With DFT-PBE, we obtain for monoclinic NbPtS4 in P2/m a density of states within about 0.2 eV of the Fermi level of 0.586 states/eV per atom.

Calculations on TaNbTi2Si4 in Pmmm (at 2.5 GPa) with DFT-PBEsol yield a density of states within about 0.2 eV of the Fermi level of 0.539 states/eV per atom.

Calculations on hexagonal Cu3Ge in P-6m2 (-0.75% isotropic strain within the (0001) plane) with DFT-PBE yield a density of states within about 0.2 eV of the Fermi level of 0.290 states/eV per atom, a mean Fermi velocity of 10.12 10⁵ m/s and a mean in-plane stress, positive in tension of -1.457 GPa.

With DFT-PBE, we obtain for a two-dimensional (2D) nanosheet of GaNbS4 a density of states within about 0.2 eV of the Fermi level of 0.574 states/eV per atom.

Calculations on orthorhombic HfCoCuAl in Pmm2 (constrained to the TiCoCuAl lattice) with optB86b-vdW yield a density of states within about 0.2 eV of the Fermi level of 0.591 states/eV per atom and a mean Fermi velocity of 4.178 10⁵ m/s.

With SCAN, we obtain for rhombohedral Ti3Mo2N5 in R-3m a density of states within about 0.2 eV of the Fermi level of 0.470 states/eV per atom.

With DFT-PBE, we obtain for tetragonal K2AuInI6 in P4/mmm (remark: doubtful) a density of states within about 0.2 eV of the Fermi level of 0.112 states/eV per atom.

Calculations on tetragonal ScZnTlC2 in P-4m2 (P = 10 GPa) with RPBE (remark: doubtful) yield a density of states within about 0.2 eV of the Fermi level of 0.130 states/eV per atom.

With DFT-PBE, we obtain for tetragonal TiTaC2 in P4/mmm a density of states within about 0.2 eV of the Fermi level of 0.300 states/eV per atom, a mean Fermi velocity of 6.748 10⁵ m/s, a shear modulus (Hill average) of 217.9 GPa, a Young's modulus (Hill average) of 523.1 GPa, an elastic constant C11 of 569.6 GPa and an elastic constant C12 of 187.1 GPa.

Calculations on Mo2GeSi3 in Amm2 (+1.6% uniaxial strain along [100]) with DFT-PBEsol yield a density of states within about 0.2 eV of the Fermi level of 0.094 states/eV per atom, an energy relative to the unstrained cell of 4.392 meV/atom and a uniaxial stress, positive in tension of 6.456 GPa.

Calculations on hexagonal Ta2NbN3 in P-6 (+1% biaxial strain parallel to (10-10), zero out-of-plane strain) with r2SCAN+rVV10 (remark: doubtful) yield a density of states within about 0.2 eV of the Fermi level of 0.095 states/eV per atom.

With DFT-PBEsol, we obtain for CsCl-type HfIr (remark: doubtful) a density of states within about 0.2 eV of the Fermi level of 0.976 states/eV per atom and a mean Fermi velocity of 5.164 10⁵ m/s.